Simulation summary

Sr2RuN2 (I4/mmm) was studied in derived from the RPA on formation and cohesion (on PBEsol's orbitals), where its RPA-calculated energy of formation per atom of nitrogen equals -1.22 eV.

SrZrN2 (R-3m) was studied in derived from the RPA on formation and cohesion (on PBEsol's orbitals), where its RPA-calculated energy of formation per atom of nitrogen equals -2.88 eV.